PtN2O2 (R-3m, rhombohedral), +2.4% uniaxial strain along [1-100] / vdW-DF-cx / strain-induced change in total energy: 3.579 meV per atom / uniaxial stress (tension positive): 4.151 GPa
hexagonal SrNiO3, +1.6% biaxial strain in the (11-20) plane / PBEsol / strain-induced change in total energy: 4.265 meV per atom / average in-plane stress (σxx + σyy)/2 (tensile > 0): 3.558 GPa
LaIn2BiSe4 (P2/m, monoclinic), +2.4% biaxial strain in the (010) plane / SOGGA / strain-induced change in total energy: 6.172 meV per atom / average in-plane stress (σxx + σyy)/2 (tensile > 0): 1.518 GPa
Sr2SnH8 (C2/m), -1% biaxial strain in the (001) plane / r²SCAN / strain-induced change in total energy: 0.785 meV per atom / average in-plane stress (σxx + σyy)/2 (tensile > 0): -0.674 GPa
Sb4S3Se2Te (P3m1), -1.5% uniaxial strain along [1-100] / rev-vdW-DF2 / strain-induced change in total energy: 1.279 meV per atom / uniaxial stress (tension positive): -0.989 GPa
TiPdNiAl (P-6m2, hexagonal), +1% biaxial strain in the (10-10) plane / PET-OMat-S (machine-learned potential) / strain-induced change in total energy: 2.135 meV per atom / average in-plane stress (σxx + σyy)/2 (tensile > 0): 2.337 GPa
BN (Fmm2, orthorhombic), +3% shear strain between [100] and [010] / GFN1-xTB (tight binding) / strain-induced change in total energy: 0.018 meV per atom / shearing stress: 0.019 GPa
stannite Cu2ZnGeS4 (I-42m), +1% uniaxial strain along [001] / PET-OMat-S (machine-learned potential) / strain-induced change in total energy: 0.360 meV per atom / uniaxial stress (tension positive): 0.609 GPa
NaInO2 (R-3m, rhombohedral), -0.8% uniaxial strain along [1-100] / r²SCAN / strain-induced change in total energy: 0.543 meV per atom / uniaxial stress (tension positive): -1.589 GPa
Co2Ga2Ge (P-3m1, trigonal), -1% biaxial strain in the (0001) plane / PET-OMat-S (machine-learned potential) / strain-induced change in total energy: 2.525 meV per atom / average in-plane stress (σxx + σyy)/2 (tensile > 0): -2.958 GPa
BaNiPdP4 (I-4m2, tetragonal), -1.5% uniaxial strain along [100], other dimensions held / SevenNet-l3i5 (machine-learned potential) / strain-induced change in total energy: 2.020 meV per atom / uniaxial stress (tension positive): -2.339 GPa
B5PAs3Sb (R3m, rhombohedral), +2% biaxial strain in the (10-10) plane / GFN1-xTB (tight binding) / strain-induced change in total energy: 11.54 meV per atom / average in-plane stress (σxx + σyy)/2 (tensile > 0): 6.604 GPa
Zr2W2N3 (C2/m, monoclinic), +0.8% uniaxial strain along [100] / PET-OMat-S (machine-learned potential) / strain-induced change in total energy: 0.664 meV per atom / uniaxial stress (tension positive): 2.136 GPa
Ba2Pt3CuSn4 (P-4m2), +4.5% uniaxial strain along [001] / r²SCAN (remark: doubtful) / strain-induced change in total energy: 11.44 meV per atom
Hf5Zn3 (P4/mmm, tetragonal), -2% biaxial strain in the (001) plane / MACE-MPA-0 (machine-learned potential) / strain-induced change in total energy: 2.482 meV per atom / average in-plane stress (σxx + σyy)/2 (tensile > 0): -1.053 GPa
Ga6AlN3As4 (Imm2), +1.12% shear strain between [010] and [001] / PBEsol / strain-induced change in total energy: 0.407 meV per atom / shearing stress: 0.679 GPa
K4WO5 (I4, tetragonal), -1% biaxial strain in the (110) plane / PBEsol+D3(BJ)-ATM / strain-induced change in total energy: 0.946 meV per atom / average in-plane stress (σxx + σyy)/2 (tensile > 0): -0.908 GPa
Na4UO5 (I4/m, tetragonal), +2.25% uniaxial strain along [001] / PET-OMat-S (machine-learned potential) / strain-induced change in total energy: 2.477 meV per atom / uniaxial stress (tension positive): 2.567 GPa
alpha-tetrathiafulvalene (C6H4S4) (P2_1/c, monoclinic), +1% biaxial strain in the (001) plane / PET-OMAD-S+D3(BJ) (machine-learned potential) / strain-induced change in total energy: 0.214 meV per atom / average in-plane stress (σxx + σyy)/2 (tensile > 0): 0.260 GPa
Rb2NbBr2I4 (C2/m), +1.5% uniaxial strain along [100], other dimensions held / SevenNet-0 (machine-learned potential) / strain-induced change in total energy: 0.299 meV per atom / uniaxial stress (tension positive): 0.147 GPa
In4Ga3AlAs8 (P-4m2), -3% uniaxial strain along [110] / MACE-MPA-0 (machine-learned potential) / strain-induced change in total energy: 2.611 meV per atom / uniaxial stress (tension positive): -1.013 GPa
Ni3Pt4Cu (P4/mmm, tetragonal), +3% uniaxial strain along [001], other dimensions held / EAM (force field) / strain-induced change in total energy: 8.035 meV per atom / uniaxial stress (tension positive): 6.683 GPa
SnS2 (Fd-3m, cubic), +1.2% shear strain between [001] and [110] / PBEsol / strain-induced change in total energy: 0.359 meV per atom / shearing stress: 0.417 GPa
ScTe2 (Immm, orthorhombic), +0.5% uniaxial strain along [010] / SevenNet-l3i5 (machine-learned potential) / strain-induced change in total energy: 0.221 meV per atom / uniaxial stress (tension positive): 0.512 GPa
Y4Hf3 (I4/mmm, tetragonal), +3% biaxial strain in the (001) plane / PBEsol / strain-induced change in total energy: 9.596 meV per atom / average in-plane stress (σxx + σyy)/2 (tensile > 0): 1.978 GPa
thortveitite-type In2Si2O7, -4.5% biaxial strain in the (010) plane, other dimensions held / PBEsol / strain-induced change in total energy: 65.72 meV per atom / average in-plane stress (σxx + σyy)/2 (tensile > 0): -20.70 GPa
Cd3Zn5Se4Te4 (R3m, rhombohedral), -2.25% uniaxial strain along [0001] / r²SCAN / strain-induced change in total energy: 3.645 meV per atom / uniaxial stress (tension positive): -1.760 GPa
Ta4Ru2NiAl9 (P4mm), -3% biaxial strain in the (001) plane / SevenNet-l3i5 (machine-learned potential) / strain-induced change in total energy: 14.28 meV per atom / average in-plane stress (σxx + σyy)/2 (tensile > 0): -5.172 GPa
Zr5Ni4Al (P4/m), +1.6% uniaxial strain along [110], other dimensions held / MACE-MPA-0 (machine-learned potential) / strain-induced change in total energy: 2.240 meV per atom / uniaxial stress (tension positive): 2.548 GPa
CaAu2Sn7 (I4/mmm), +1.5% uniaxial strain along [001] / r²SCAN (remark: doubtful) / strain-induced change in total energy: 0.549 meV per atom
Ge3SeTe2 (Pmmn), +2% biaxial strain in the (100) plane / PBEsol / strain-induced change in total energy: 5.696 meV per atom / average in-plane stress (σxx + σyy)/2 (tensile > 0): 1.895 GPa
Zr5TaGe4 (P4/m, tetragonal), +1% biaxial strain in the (001) plane / PET-OMAD-S (machine-learned potential) / strain-induced change in total energy: 2.470 meV per atom / average in-plane stress (σxx + σyy)/2 (tensile > 0): 2.146 GPa